Computed values

Q: What does r2SCAN ΔSCF give for Li on Be's site next to a vacancy of O in wurtzite BeO in P63mc (charge -1, atom: Be with 3 O at 1.66 to 1.69 Å, 1.6 Å from the defect) (remark: such values missed their lab check, which had only other elements; functionals differ on Be's initial-state shifts)?
A: The initial-state contribution to the Be 1s core-level shift relative to the perfect crystal is -0.50 eV and the core-hole screening component of the beryllium 1s XPS chemical shift vs. the defect-free crystal is -0.87 eV.